Relaxed structures from a DFT study of Si on Al's site next to Ti on Al's site in AlN (P63mc)

They can include metastable forms and reference structures, such as a clean host or a free molecule. Learned potentials proposed many of the starting structures, and made any amorphous part.

A periodic cell (Al148N150SiTi, charge +1, net moment 1 μB), relaxed in HSE06:
300
Lattice="15.5237 0 0 -7.7618 13.4439 0 0 0 14.9044" pbc="T T T"
Al 0.011 1.794 0
Al 3.096 1.792 -0.001
Al 6.176 1.79 0
Al 12.456 1.772 0.005
Al 7.735 4.526 0.008
Al 10.885 4.525 0.01
Al -3.098 7.182 0.002
Al 3.102 7.159 0
Al 6.2 7.183 0.001
Al 9.314 7.18 -0.001
Al 1.568 9.842 0.007
Al 4.647 9.835 0.01
Al -4.656 9.86 -0.001
Al -1.554 9.851 0.004
Al 7.762 9.859 0.001
Al -0.014 12.533 0.012
Si 3.132 12.515 0.009
Al 6.215 12.557 0.004
N 3.109 12.54 1.787
N 0 1.791 1.897
N 3.103 1.792 1.897
N 6.206 1.793 1.893
N 9.317 1.804 1.928
N 12.422 1.788 1.891
N -1.555 4.479 1.894
N 1.55 4.481 1.895
N 4.656 4.482 1.896
N 7.756 4.492 1.9
N 10.869 4.49 1.901
N -3.102 7.174 1.899
N 0.001 7.171 1.894
N 3.103 7.169 1.896
N 6.205 7.176 1.897
N 9.314 7.173 1.897
N -4.656 9.86 1.896
N -1.549 9.86 1.899
N 1.556 9.861 1.894
N 4.654 9.858 1.897
N 7.76 9.86 1.897
N -6.211 12.547 1.894
N -3.101 12.548 1.893
N 0.007 12.548 1.895
N 6.205 12.547 1.893
Al 1.553 0.896 2.485
Al 4.654 0.896 2.485
Al 7.759 0.908 2.486
Al 10.866 0.916 2.472
Al 13.978 0.898 2.49
Al -0.001 3.585 2.484
Al 3.103 3.585 2.483
Al 6.207 3.587 2.487
Al 9.312 3.6 2.493
Al 12.418 3.588 2.486
Al -1.553 6.274 2.483
Al 1.551 6.271 2.484
Al 4.656 6.273 2.485
Al 7.76 6.283 2.489
Al 10.868 6.283 2.49
Al -3.105 8.965 2.487
Al -0.003 8.959 2.486
Al 3.104 8.954 2.491
Al 6.213 8.962 2.489
Al 9.316 8.965 2.485
Al 1.542 11.643 2.479
Al 4.672 11.641 2.481
Al 7.766 11.65 2.485
Al -4.656 11.652 2.482
Al -1.555 11.651 2.488
N 1.551 0.896 4.381
N 4.658 0.896 4.382
N 7.76 0.895 4.382
N 10.87 0.881 4.365
N 13.971 0.895 4.381
N -0.002 3.584 4.38
N 3.104 3.585 4.38
N 6.21 3.585 4.384
N 9.315 3.59 4.388
N 12.416 3.581 4.382
N -1.552 6.273 4.38
N 1.552 6.274 4.381
N 4.656 6.275 4.381
N 7.761 6.277 4.385
N 10.867 6.276 4.385
N -3.103 8.965 4.383
N 0.003 8.965 4.38
N 3.104 8.962 4.381
N 6.207 8.966 4.383
N 9.314 8.965 4.381
N -4.657 11.653 4.379
N -1.548 11.652 4.382
N 1.564 11.658 4.367
N 4.647 11.656 4.367
N 7.759 11.653 4.379
Al 0.001 1.793 4.969
Al 3.104 1.793 4.967
Al 6.209 1.793 4.972
Al 9.314 1.792 4.959
Al 12.419 1.79 4.969
Al -1.553 4.481 4.968
Al 1.552 4.481 4.967
Al 4.656 4.481 4.968
Al 7.761 4.484 4.973
Al 10.867 4.484 4.974
Al -3.103 7.172 4.969
Al 0 7.169 4.968
Al 3.104 7.167 4.97
Al 6.207 7.171 4.97
Al 9.314 7.173 4.97
Al -4.657 9.861 4.968
Al -1.552 9.859 4.969
Al 1.554 9.858 4.967
Al 4.655 9.858 4.968
Al 7.762 9.86 4.97
Al -6.209 12.548 4.968
Al -3.105 12.548 4.968
Al 3.106 12.549 4.984
Al 6.209 12.549 4.967
Al 0.001 12.551 4.968
N -0.002 1.791 6.866
N 3.104 1.792 6.864
N 6.212 1.791 6.871
N 9.317 1.791 6.863
N 12.416 1.79 6.867
N -1.553 4.481 6.865
N 1.551 4.481 6.865
N 4.656 4.482 6.864
N 7.763 4.481 6.871
N 10.866 4.481 6.872
N -3.104 7.17 6.866
N 0 7.17 6.866
N 3.104 7.171 6.867
N 6.208 7.171 6.867
N 9.314 7.172 6.866
N -4.657 9.86 6.865
N -1.551 9.859 6.866
N 1.553 9.86 6.862
N 4.656 9.861 6.863
N 7.761 9.86 6.867
N -6.21 12.547 6.865
N -3.104 12.547 6.865
N 0.003 12.548 6.867
N 3.105 12.549 6.875
N 6.207 12.546 6.863
Al 4.655 0.895 7.449
Al 3.104 3.585 7.45
Al 6.207 3.587 7.45
Al -3.105 8.963 7.45
Al -1.553 11.651 7.449
Al 1.552 0.896 7.45
Al 7.766 0.898 7.457
Al 10.864 0.901 7.459
Al 13.971 0.895 7.451
Al -0.001 3.585 7.451
Al 9.314 3.583 7.456
Al 12.42 3.585 7.451
Al -1.552 6.274 7.451
Al 1.551 6.273 7.451
Al 4.656 6.273 7.451
Al 7.762 6.276 7.451
Al 10.867 6.277 7.45
Al 0 8.962 7.451
Al 3.104 8.962 7.452
Al 6.209 8.963 7.451
Al 9.315 8.964 7.451
Al 1.55 11.648 7.452
Al 4.661 11.649 7.453
Al -4.657 11.651 7.451
Al 7.762 11.651 7.452
N 1.551 0.895 9.348
N 4.655 0.894 9.347
N -0.001 3.584 9.349
N 3.104 3.585 9.348
N 6.207 3.587 9.347
N -1.552 6.273 9.35
N 1.551 6.273 9.35
N 4.656 6.274 9.349
N 7.761 6.277 9.349
N 10.866 6.276 9.348
N -3.105 8.963 9.347
N 9.314 8.964 9.349
N 1.552 11.646 9.348
N 4.661 11.648 9.35
N -4.657 11.652 9.35
N -1.552 11.651 9.348
N 7.768 0.897 9.367
N 10.862 0.899 9.365
N 13.97 0.893 9.353
N 9.314 3.579 9.365
N 12.42 3.583 9.351
N 0.002 8.962 9.351
N 3.104 8.963 9.353
N 6.208 8.964 9.35
N 7.76 11.652 9.352
Al 0.002 1.793 9.931
Al 3.103 1.793 9.931
Al 6.202 1.796 9.926
Al 12.423 1.795 9.933
Al -1.551 4.482 9.935
Al 1.552 4.48 9.933
Al 4.654 4.482 9.933
Al 7.755 4.486 9.929
Al 10.871 4.487 9.929
Al -3.104 7.172 9.932
Al 0 7.168 9.934
Al 3.104 7.167 9.933
Al 6.208 7.17 9.932
Al 9.314 7.172 9.933
Al -4.657 9.859 9.933
Al -1.553 9.857 9.931
Al 1.552 9.855 9.936
Al 4.658 9.856 9.934
Al 7.763 9.858 9.933
Al -6.209 12.548 9.934
Al -3.106 12.547 9.933
Al -0.001 12.539 9.929
Al 3.106 12.54 9.913
Al 6.211 12.546 9.936
Al 9.315 1.794 9.961
N 0 1.791 11.83
N 3.101 1.792 11.829
N 6.199 1.797 11.822
N 12.422 1.789 11.838
N -1.555 4.479 11.836
N 1.55 4.48 11.832
N 4.654 4.482 11.833
N 7.753 4.489 11.826
N 10.874 4.49 11.826
N -3.102 7.173 11.83
N 0 7.17 11.835
N 3.103 7.169 11.832
N 6.205 7.174 11.832
N 9.314 7.172 11.833
N -4.656 9.859 11.832
N -1.551 9.855 11.83
N 1.555 9.862 11.845
N 4.655 9.86 11.841
N 7.761 9.859 11.833
N -6.212 12.546 11.834
N -3.101 12.546 11.834
N 0.008 12.529 11.833
N 3.108 12.532 11.807
N 6.201 12.542 11.846
N 9.321 1.789 11.908
Al 1.553 0.896 12.416
Al 4.649 0.896 12.415
Al 7.725 0.878 12.392
Al 10.898 0.86 12.392
Al 13.981 0.896 12.416
Al 0 3.584 12.417
Al 3.102 3.584 12.417
Al 6.206 3.587 12.415
Al 9.314 3.628 12.4
Al 12.417 3.586 12.415
Al -1.554 6.274 12.417
Al 1.551 6.271 12.417
Al 4.656 6.273 12.417
Al 7.758 6.284 12.417
Al 10.87 6.285 12.417
Al -3.105 8.963 12.416
Al -0.002 8.961 12.416
Al 3.105 8.954 12.416
Al 6.211 8.963 12.415
Al 9.315 8.965 12.417
Al -1.554 11.642 12.415
Al 4.649 11.647 12.398
Al 7.763 11.648 12.416
Al -4.657 11.65 12.417
Al 1.567 11.652 12.396
N 10.968 0.706 14.312
N 7.673 0.832 14.276
N 1.55 0.893 14.314
N 4.639 0.892 14.313
N 13.989 0.889 14.313
N -0.004 3.582 14.316
N 3.101 3.584 14.316
N 6.211 3.584 14.316
N 12.401 3.562 14.319
N 9.313 3.711 14.299
N -1.553 6.272 14.317
N 1.55 6.273 14.315
N 4.656 6.275 14.316
N 7.749 6.304 14.315
N 10.877 6.3 14.315
N -3.101 8.967 14.315
N 0.012 8.976 14.318
N 3.105 8.956 14.316
N 6.2 8.981 14.316
N 9.313 8.97 14.316
N -1.54 11.633 14.315
N 7.745 11.65 14.316
N -4.658 11.651 14.315
N 1.655 11.699 14.348
N 4.579 11.67 14.348
Ti 9.299 1.824 14.778
Al -1.555 4.477 14.902
Al 1.549 4.48 14.902
Al 4.652 4.481 14.903
Al 0.001 7.169 14.902
Al -6.211 12.547 14.901
Al -3.103 12.545 14.9

A periodic cell (Al148N150SiTi, net moment 2 μB), relaxed in HSE06:
300
Lattice="15.5237 0 0 -7.7618 13.4439 0 0 0 14.9044" pbc="T T T"
Al -0.001 1.793 0.003
Al 6.207 1.792 0
Al 9.312 1.791 0
Al 12.417 1.791 0
Al 4.655 4.482 0
Al 7.76 4.482 0.001
Al 10.866 4.48 0.004
Al -3.106 7.172 0
Al 0 7.172 0.039
Al -4.656 9.858 0.002
Al 4.657 9.858 -0.001
Al 7.762 9.857 0
Al -6.209 12.547 0.001
Al -0.001 12.547 -0.001
Al 6.209 12.545 -0.001
N -0.004 1.798 1.911
N 3.102 1.789 1.894
N 6.207 1.793 1.898
N 9.314 1.792 1.898
N 12.419 1.794 1.904
N -1.557 4.467 1.867
N 1.543 4.46 1.889
N 4.652 4.481 1.9
N 7.762 4.48 1.9
N 10.873 4.476 1.912
N -3.112 7.168 1.897
N 3.12 7.177 1.876
N 6.213 7.171 1.893
N 9.312 7.169 1.894
N -4.656 9.857 1.902
N -1.568 9.871 1.876
N 1.567 9.87 1.876
N 4.66 9.86 1.897
N 7.763 9.859 1.898
N -6.211 12.549 1.9
N -0.001 12.548 1.897
N 6.211 12.547 1.897
N -3.11 12.552 1.893
N 3.109 12.553 1.894
N -0.004 7.168 1.975
Al 1.553 0.898 2.482
Al 4.654 0.896 2.483
Al 7.759 0.895 2.484
Al 10.864 0.895 2.482
Al 13.97 0.89 2.483
Al -0.017 3.596 2.465
Al 3.101 3.579 2.485
Al 6.206 3.585 2.484
Al 9.312 3.582 2.484
Al 12.429 3.583 2.469
Al -1.583 6.242 2.488
Al 1.593 6.255 2.482
Al 4.661 6.278 2.485
Al 7.76 6.275 2.483
Al 10.858 6.276 2.485
Al -3.096 8.96 2.484
Al -0.002 9.015 2.486
Al 3.102 8.963 2.482
Al 6.21 8.962 2.483
Al 9.315 8.962 2.483
Al 4.656 11.65 2.483
Al 7.762 11.649 2.482
Al -4.656 11.651 2.483
Al -1.558 11.656 2.485
Al 1.556 11.655 2.485
N 1.73 6.179 4.327
N 0.006 9.187 4.329
N 1.537 0.91 4.384
N 4.65 0.901 4.381
N 7.761 0.904 4.382
N 10.874 0.913 4.381
N 13.97 0.888 4.383
N -0.11 3.636 4.414
N 3.099 3.553 4.382
N 6.209 3.583 4.382
N 9.326 3.581 4.383
N 12.48 3.577 4.415
N -1.759 6.04 4.364
N 4.696 6.273 4.38
N 7.762 6.271 4.38
N 10.824 6.267 4.38
N -3.092 8.941 4.387
N 3.108 8.967 4.382
N 6.215 8.965 4.383
N 9.315 8.962 4.382
N -4.661 11.652 4.383
N -1.575 11.693 4.38
N 1.575 11.698 4.38
N 4.661 11.655 4.382
N 7.764 11.652 4.381
Ti -0.011 7.177 4.767
Al -0.018 1.784 4.975
Al 3.105 1.783 4.975
Al 6.206 1.792 4.967
Al 9.312 1.79 4.97
Al 12.424 1.762 4.982
Si -1.602 4.446 4.975
Al 1.574 4.479 4.976
Al 4.652 4.482 4.962
Al 7.761 4.481 4.966
Al 10.86 4.49 4.971
Al -3.152 7.141 4.975
Al 3.143 7.164 4.971
Al 6.221 7.172 4.971
Al 9.297 7.173 4.972
Al -4.652 9.854 4.967
Al -1.554 9.904 4.97
Al 1.566 9.906 4.972
Al 4.658 9.859 4.968
Al 7.765 9.86 4.968
Al -6.213 12.549 4.968
Al 6.213 12.537 4.97
Al -3.115 12.561 4.973
Al -0.001 12.552 4.964
Al 3.116 12.562 4.971
N -1.565 4.463 6.758
N -0.005 1.793 6.865
N 3.101 1.79 6.871
N 6.207 1.793 6.866
N 9.315 1.792 6.867
N 12.419 1.787 6.871
N 1.548 4.474 6.865
N 4.653 4.48 6.863
N 7.762 4.481 6.864
N 10.867 4.479 6.863
N -3.116 7.164 6.865
N -0.004 7.169 6.948
N 3.115 7.172 6.87
N 6.214 7.171 6.87
N 9.311 7.17 6.87
N -4.657 9.858 6.865
N -1.558 9.868 6.869
N 1.561 9.87 6.871
N 4.66 9.86 6.867
N 7.764 9.859 6.867
N -6.212 12.549 6.865
N 6.211 12.547 6.867
N -3.11 12.552 6.871
N -0.001 12.55 6.866
N 3.11 12.553 6.87
Al 0.008 3.582 7.442
Al 6.206 3.585 7.45
Al 12.402 3.573 7.449
Al -1.542 6.293 7.431
Al 1.543 6.287 7.442
Al -3.1 8.963 7.45
Al 0.003 8.955 7.439
Al 1.553 0.894 7.455
Al 4.656 0.897 7.457
Al 7.759 0.896 7.452
Al 10.861 0.893 7.46
Al 13.971 0.888 7.46
Al 3.104 3.585 7.454
Al 9.309 3.583 7.453
Al 4.658 6.274 7.454
Al 7.76 6.273 7.456
Al 10.86 6.275 7.458
Al 3.103 8.963 7.452
Al 6.21 8.963 7.453
Al 9.315 8.963 7.454
Al 4.657 11.649 7.454
Al 7.763 11.649 7.454
Al -4.658 11.65 7.452
Al -1.554 11.654 7.454
Al 1.552 11.654 7.455
N 7.761 0.899 9.35
N -0.014 3.59 9.334
N 6.209 3.585 9.348
N 9.315 3.585 9.349
N 12.424 3.586 9.337
N -1.567 6.253 9.337
N 1.548 0.897 9.35
N 4.655 0.898 9.353
N 10.866 0.899 9.354
N 13.97 0.895 9.352
N 3.102 3.583 9.351
N 1.562 6.267 9.353
N 4.66 6.272 9.352
N 7.762 6.272 9.353
N 10.862 6.271 9.352
N -3.105 8.959 9.35
N -0.002 8.974 9.354
N 3.105 8.963 9.353
N 6.211 8.963 9.351
N 9.314 8.962 9.351
N -4.66 11.651 9.35
N -1.555 11.655 9.353
N 1.553 11.657 9.353
N 4.658 11.653 9.352
N 7.762 11.651 9.351
Al -0.003 1.794 9.934
Al 3.103 1.793 9.937
Al 6.208 1.793 9.937
Al 9.312 1.793 9.939
Al 12.419 1.791 9.937
Al -1.556 4.483 9.95
Al 1.551 4.485 9.933
Al 4.656 4.481 9.935
Al 7.76 4.481 9.937
Al 10.865 4.481 9.935
Al -3.105 7.165 9.933
Al -0.001 7.169 9.9
Al 3.104 7.168 9.935
Al 6.209 7.17 9.936
Al 9.312 7.17 9.939
Al -4.656 9.857 9.935
Al -1.55 9.86 9.935
Al 1.549 9.86 9.934
Al 4.656 9.858 9.935
Al 7.762 9.858 9.937
Al -6.21 12.547 9.938
Al -3.107 12.548 9.936
Al -0.001 12.549 9.936
Al 3.105 12.548 9.938
Al 6.209 12.545 9.94
N -0.002 1.793 11.83
N 3.102 1.792 11.835
N 6.208 1.793 11.834
N 9.313 1.793 11.836
N 12.419 1.794 11.833
N -1.555 4.48 11.842
N 1.548 4.48 11.833
N 4.656 4.48 11.832
N 7.762 4.48 11.835
N 10.867 4.479 11.832
N -3.104 7.167 11.833
N -0.004 7.168 11.816
N 3.103 7.168 11.836
N 6.21 7.17 11.834
N 9.315 7.169 11.836
N -4.659 9.859 11.832
N -1.554 9.859 11.836
N 1.551 9.86 11.835
N 4.659 9.86 11.832
N 7.762 9.859 11.835
N -6.211 12.548 11.835
N -3.108 12.548 11.834
N 3.106 12.549 11.835
N 6.21 12.549 11.837
N -0.001 12.55 11.832
Al 1.551 0.896 12.421
Al 4.656 0.896 12.419
Al 7.76 0.896 12.421
Al 10.865 0.896 12.42
Al 13.971 0.897 12.421
Al 0.001 3.583 12.42
Al 3.103 3.586 12.418
Al 6.208 3.585 12.421
Al 9.313 3.585 12.422
Al 12.415 3.584 12.423
Al -1.547 6.28 12.422
Al 1.544 6.277 12.417
Al 4.656 6.273 12.417
Al 7.761 6.273 12.42
Al 10.867 6.273 12.42
Al -3.106 8.962 12.416
Al -0.001 8.956 12.416
Al 3.105 8.964 12.414
Al 6.209 8.963 12.419
Al 9.315 8.963 12.421
Al -4.658 11.65 12.42
Al -1.553 11.652 12.416
Al 1.551 11.652 12.417
Al 4.657 11.65 12.42
Al 7.762 11.651 12.422
N 1.549 0.896 14.32
N 4.656 0.897 14.316
N 7.761 0.897 14.319
N 10.867 0.898 14.319
N 13.971 0.897 14.322
N -0.001 3.58 14.312
N 3.104 3.585 14.315
N 6.208 3.585 14.32
N 9.315 3.586 14.322
N 12.414 3.583 14.317
N -1.547 6.279 14.326
N 1.544 6.276 14.327
N 4.659 6.271 14.312
N 7.762 6.272 14.317
N 10.867 6.27 14.32
N -3.109 8.96 14.312
N -0.001 8.955 14.324
N 3.108 8.965 14.307
N 6.21 8.963 14.317
N 9.315 8.962 14.318
N -4.659 11.65 14.318
N -1.553 11.655 14.312
N 1.552 11.656 14.312
N 4.657 11.652 14.317
N 7.762 11.651 14.319
Al 3.104 1.792 14.902
Al -1.553 4.479 14.884
Al 1.55 4.477 14.898
Al 3.109 7.174 14.893
Al 6.209 7.17 14.902
Al 9.313 7.17 14.902
Al -1.557 9.862 14.894
Al 1.557 9.861 14.894
Al -3.105 12.548 14.902
Al 3.104 12.547 14.902

A periodic cell (Al148N150SiTi, charge -1, net moment 3 μB), relaxed in HSE06:
300
Lattice="15.5237 0 0 -7.7618 13.4439 0 0 0 14.9044" pbc="T T T"
Al 3.102 1.793 0.006
Al 6.209 1.793 0.005
Al 9.316 1.796 0.003
Al -1.555 4.48 0.029
Al 4.656 4.481 0.002
Al 7.764 4.48 0.002
Al 3.103 7.169 0.004
Al 6.21 7.169 0.001
Al -4.655 9.855 0.003
Al -1.554 9.854 0.01
Al 1.551 9.859 0.002
Al 4.658 9.861 0
Al 7.764 9.859 0.001
Al -6.209 12.547 0.002
Al -3.106 12.546 0.006
Al -0.001 12.548 0.004
Al 6.21 12.55 0
N 0 1.781 1.881
N 3.103 1.796 1.904
N 6.208 1.793 1.901
N 9.314 1.795 1.901
N 12.417 1.764 1.854
N -1.553 4.48 1.949
N 1.56 4.498 1.895
N 4.657 4.483 1.898
N 7.757 4.483 1.896
N 10.843 4.49 1.857
N -3.111 7.173 1.882
N 0.016 7.18 1.85
N 3.1 7.171 1.909
N 6.204 7.171 1.898
N 9.305 7.175 1.883
N -1.547 9.848 1.917
N -4.655 9.855 1.899
N 1.552 9.858 1.903
N 4.658 9.859 1.897
N 7.761 9.859 1.896
N -6.207 12.543 1.898
N -3.103 12.545 1.904
N -0.002 12.547 1.902
N 3.102 12.54 1.892
N 6.21 12.543 1.895
Al 1.547 0.894 2.491
Al 4.656 0.897 2.49
Al 7.764 0.9 2.49
Al 10.869 0.894 2.487
Al 13.966 0.9 2.481
Al 0.018 3.57 2.504
Al 3.102 3.591 2.491
Al 6.211 3.588 2.489
Al 9.319 3.594 2.504
Al 12.368 3.559 2.468
Al -1.544 6.312 2.488
Al 1.533 6.284 2.467
Al 4.655 6.273 2.485
Al 7.763 6.274 2.485
Al 10.865 6.268 2.482
Al -3.111 8.946 2.509
Al 0.007 8.947 2.475
Al 3.109 8.967 2.485
Al 6.212 8.963 2.484
Al 9.314 8.958 2.486
Al -4.658 11.645 2.49
Al -1.552 11.646 2.491
Al 1.553 11.653 2.484
Al 4.658 11.654 2.484
Al 7.762 11.651 2.486
N 12.198 3.386 4.281
N -1.378 6.63 4.32
N 10.831 0.835 4.38
N 1.565 0.87 4.384
N 4.657 0.895 4.386
N 7.757 0.894 4.386
N 13.973 0.878 4.38
N 0.119 3.512 4.35
N 3.117 3.608 4.387
N 6.202 3.588 4.385
N 9.289 3.601 4.393
N 4.637 6.279 4.385
N 7.734 6.28 4.383
N 10.798 6.309 4.355
N 1.483 6.351 4.414
N -3.123 8.949 4.398
N 0.063 8.935 4.418
N 3.117 8.97 4.385
N 6.208 8.963 4.383
N 9.299 8.974 4.383
N -4.654 11.642 4.385
N -1.546 11.631 4.388
N 1.544 11.639 4.382
N 4.657 11.645 4.384
N 7.762 11.647 4.384
Ti -1.706 4.565 4.776
Al 12.384 1.733 4.97
Al 0.008 1.786 4.971
Al 3.097 1.799 4.964
Al 6.209 1.796 4.969
Al 9.323 1.807 4.962
Al 1.537 4.47 4.978
Al 4.661 4.485 4.975
Al 7.759 4.486 4.972
Al 10.919 4.508 4.974
Al -3.089 7.074 4.98
Si 0.04 7.247 4.971
Al 3.11 7.19 4.979
Al 6.198 7.173 4.97
Al 9.289 7.181 4.967
Al -4.659 9.845 4.972
Al -1.572 9.829 4.97
Al 1.589 9.878 4.987
Al 4.669 9.863 4.972
Al 7.759 9.862 4.971
Al -6.205 12.537 4.971
Al -3.105 12.541 4.967
Al -0.001 12.547 4.97
Al 3.096 12.527 4.974
Al 6.213 12.546 4.969
N 0.02 7.195 6.757
N 0.008 1.779 6.873
N 3.106 1.794 6.866
N 6.207 1.793 6.868
N 9.311 1.789 6.867
N 12.414 1.776 6.871
N 1.565 4.488 6.87
N 4.658 4.486 6.872
N 7.751 4.485 6.873
N 10.847 4.481 6.888
N -3.111 7.19 6.89
N 3.105 7.177 6.87
N 6.203 7.174 6.869
N 9.305 7.175 6.87
N -4.662 9.864 6.872
N -1.548 9.859 6.865
N 1.562 9.864 6.877
N 4.66 9.859 6.87
N 7.759 9.86 6.871
N -6.207 12.543 6.871
N -3.104 12.547 6.867
N 0.001 12.546 6.868
N 3.103 12.539 6.874
N 6.21 12.544 6.87
N -1.529 4.472 7.004
Al 7.762 0.899 7.449
Al -0.004 3.582 7.449
Al 9.311 3.586 7.448
Al 12.432 3.599 7.425
Al -1.57 6.247 7.412
Al 1.557 6.268 7.442
Al 10.869 6.27 7.447
Al 0.002 8.98 7.447
Al -1.552 11.653 7.45
Al 1.553 0.894 7.452
Al 4.656 0.897 7.45
Al 10.865 0.898 7.453
Al 13.971 0.902 7.452
Al 3.107 3.586 7.453
Al 6.209 3.586 7.455
Al 4.658 6.274 7.457
Al 7.76 6.274 7.453
Al -3.11 8.965 7.452
Al 3.113 8.967 7.462
Al 6.212 8.964 7.456
Al 9.314 8.962 7.454
Al -4.658 11.651 7.454
Al 1.553 11.658 7.462
Al 4.66 11.654 7.456
Al 7.762 11.653 7.454
N 7.758 0.894 9.35
N -1.538 6.304 9.335
N 1.545 6.283 9.337
N 0.004 8.959 9.338
N -1.551 11.652 9.349
N 1.558 0.891 9.353
N 4.657 0.895 9.351
N 10.861 0.891 9.353
N 13.973 0.894 9.354
N 0.024 3.572 9.363
N 3.109 3.586 9.352
N 6.205 3.584 9.354
N 9.303 3.582 9.353
N 12.404 3.576 9.354
N 4.654 6.275 9.353
N 7.757 6.276 9.352
N 10.865 6.277 9.353
N -3.105 8.975 9.353
N 3.107 8.964 9.355
N 6.209 8.963 9.354
N 9.313 8.966 9.353
N 4.657 11.65 9.354
N -4.656 11.653 9.353
N 1.549 11.651 9.357
N 7.763 11.651 9.353
Al 0.004 1.791 9.936
Al 3.105 1.793 9.936
Al 6.208 1.792 9.937
Al 9.311 1.793 9.932
Al 12.416 1.796 9.93
Al -1.55 4.483 9.874
Al 1.552 4.48 9.934
Al 4.657 4.481 9.939
Al 7.759 4.481 9.934
Al 10.865 4.478 9.924
Al -3.1 7.174 9.919
Al -0.004 7.172 9.945
Al 3.102 7.171 9.935
Al 6.209 7.171 9.939
Al 9.315 7.17 9.932
Al -4.657 9.861 9.937
Al -1.553 9.86 9.932
Al 1.553 9.859 9.936
Al 4.659 9.861 9.941
Al 7.763 9.86 9.938
Al -6.208 12.547 9.937
Al -3.104 12.548 9.937
Al -0.002 12.55 9.939
Al 3.105 12.548 9.938
Al 6.21 12.55 9.935
N 0.003 1.791 11.836
N 3.106 1.793 11.835
N 6.208 1.792 11.836
N 9.31 1.79 11.829
N 12.418 1.789 11.832
N -1.551 4.484 11.802
N 1.556 4.485 11.833
N 4.656 4.483 11.837
N 7.757 4.482 11.832
N 10.863 4.482 11.828
N -3.103 7.173 11.824
N 0.003 7.173 11.839
N 3.105 7.172 11.831
N 6.206 7.171 11.836
N 9.31 7.173 11.83
N -4.657 9.86 11.835
N -1.55 9.861 11.83
N 1.552 9.858 11.833
N 4.656 9.858 11.838
N 7.761 9.859 11.835
N -6.208 12.546 11.836
N -3.103 12.547 11.837
N -0.002 12.547 11.838
N 3.103 12.544 11.834
N 6.21 12.544 11.831
Al 1.553 0.896 12.421
Al 4.657 0.896 12.424
Al 7.762 0.897 12.423
Al 10.864 0.897 12.413
Al 13.972 0.895 12.411
Al -0.008 3.59 12.408
Al 3.103 3.585 12.421
Al 6.209 3.585 12.422
Al 9.313 3.585 12.411
Al 12.425 3.59 12.403
Al -1.556 6.264 12.409
Al 1.555 6.273 12.418
Al 4.656 6.274 12.422
Al 7.761 6.273 12.418
Al 10.867 6.275 12.406
Al -3.103 8.961 12.415
Al -0.001 8.966 12.421
Al 3.104 8.962 12.422
Al 6.21 8.963 12.422
Al 9.315 8.963 12.419
Al -1.553 11.65 12.425
Al -4.657 11.65 12.423
Al 1.551 11.652 12.421
Al 4.658 11.653 12.42
Al 7.762 11.652 12.421
N 1.556 0.895 14.316
N 4.656 0.895 14.323
N 7.76 0.896 14.321
N 10.859 0.893 14.306
N 13.975 0.89 14.302
N -0.004 3.59 14.316
N 3.104 3.584 14.319
N 6.207 3.584 14.319
N 9.308 3.582 14.304
N 12.424 3.588 14.309
N -1.554 6.266 14.312
N 1.559 6.274 14.308
N 4.655 6.275 14.321
N 7.758 6.273 14.313
N 10.864 6.279 14.299
N -3.102 8.964 14.313
N -0.001 8.969 14.313
N 3.104 8.962 14.321
N 6.209 8.963 14.319
N 9.314 8.965 14.314
N -1.553 11.648 14.325
N 1.55 11.65 14.319
N -4.656 11.65 14.32
N 4.657 11.651 14.316
N 7.763 11.651 14.317
Al -0.003 1.791 14.898
Al 12.419 1.786 14.883
Al 1.55 4.483 14.903
Al 10.861 4.485 14.885
Al -3.108 7.167 14.898
Al 0.001 7.169 14.878
Al 9.314 7.17 14.899
Al 3.104 12.55 14.903
